Relaxed structures from a DFT study of these cases:
- cleavage on the (10-10) plane of Os (P63/mmc)
- the (10-10) surface of Os (P63/mmc); cut between atomic planes 1.58 Å apart

They can include metastable forms, forms that only their symmetry keeps from distorting, and reference structures, such as a clean host or a free molecule. Many lattices were held, and may come from another functional. Learned potentials proposed many of the starting structures, and made any amorphous part.

A slab (14 Os atoms), relaxed in r2SCAN with the first 4 atoms held:
14
Lattice="2.7381 0 0 0 4.3163 0 0 0 27.5" pbc="T T F"
Os 1.369 1.079 11.783
Os 1.369 3.237 13.364
Os 0 1.079 14.154
Os 0 3.237 15.735
Os 0 3.237 6.368
Os 1.369 1.079 7.031
Os 1.369 3.237 8.609
Os 0 1.079 9.39
Os 0 3.237 10.995
Os 1.369 1.079 16.523
Os 1.369 3.237 18.128
Os 0 1.079 18.909
Os 0 3.237 20.487
Os 1.369 1.079 21.15

A slab (14 Os atoms, net moment 0.9 μB), relaxed in r2SCAN with the first 4 atoms held:
14
Lattice="2.7381 0 0 0 4.3163 0 0 0 27.5" pbc="T T F"
Os 1.369 1.079 11.783
Os 1.369 3.237 13.364
Os 0 1.079 14.154
Os 0 3.237 15.735
Os 0 3.237 6.372
Os 1.369 1.079 7.031
Os 1.369 3.237 8.609
Os 0 1.079 9.388
Os 0 3.237 10.996
Os 1.369 1.079 16.522
Os 1.369 3.237 18.13
Os 0 1.079 18.908
Os 0 3.237 20.487
Os 1.369 1.079 21.146
